Simulation summary

Compound & Symmetry & Case & Functional & Surface energy σ [J/m²] \\
\hline
LaIn2 & Imma & (011) surface, ending in La over In & r2SCAN meta-GGA & 0.78 \\
C$_{12}$H$_{10}$Dy$_{2}$O$_{16}$(1$\bar{1}$0) surface & P$\bar{1}$ & terminated by HO over H and H & r²SCAN+rVV10 & 0.36 \\
Ni3Sn-type LaAl$_{3}$(0001) surface & - & terminated by LaAl$_{3}$ over LaAl$_{3}$ & r2SCAN meta-GGA & 1.26 \\
LaAsO4 & I41/a & (101) surface, ending in La over O & r2SCAN meta-GGA & 1.00 \\
Ti$_{2}$VIn(100) surface & P4/mmm & terminated by a half layer of Ti over VIn & r2SCAN meta-GGA & 1.87 \\
Sr$_{3}$La$_{2}$N$_{4}$(001) surface & C2/m & terminated by La over N & r2SCAN meta-GGA & 0.40 \\
C$_{6}$H$_{8}$Ag$_{2}$N$_{4}$O$_{6}$S(100) surface & P$\bar{1}$ & terminated by H over O (out of HO), H (out of HO) and O & r²SCAN+rVV10 & 0.30 \\
BeZnGe$_{2}$As$_{4}$(101) surface & I$\bar{4}$2m & terminated by a half layer of Zn over As & r2SCAN meta-GGA & 1.07 \\
Ca$_{2}$FeRhO$_{6}$(11$\bar{2}$) surface & P$\bar{1}$ & terminated by a half layer of O over Ca$_{2}$FeRhO$_{2}$ & r2SCAN meta-GGA & 1.24 \\
CrB-type CaSi(010) surface & Cmcm & terminated by Ca over Si & r2SCAN meta-GGA & 0.55 \\
Y$_{3}$Ni$_{2}$Ge$_{3}$(010) surface & Cmcm & terminated by 2 Y over 2 Ge & r2SCAN meta-GGA & 1.00 \\
Ag2CuTaTe4 & P-42m & (100) facet, terminated by half a layer of Ag, with 2 Te beneath & r²SCAN+rVV10 & 0.44 \\
WCo$_{3}$(100) surface & Pmmn & terminated by WCo$_{3}$ over WCo$_{3}$ & r2SCAN meta-GGA & 2.74 \\
Tm(OH)$_{2}$Cl(10$\bar{1}$) surface & P2$_{1}$/m & terminated by Cl (out of OCl) over Tm, O (out of OCl) and H & r²SCAN+rVV10 & 0.84 \\
Ba$_{2}$SrSnO(121) surface & Imma & terminated by Ba (out of BaSr) over Sr (out of BaSr) and Ba$_{2}$Sn$_{2}$O$_{2}$ & r²SCAN+rVV10 & 0.86 \\
TaNb$_{2}$B$_{4}$(101) surface & Immm & terminated by B over Nb & r2SCAN meta-GGA & 3.38 \\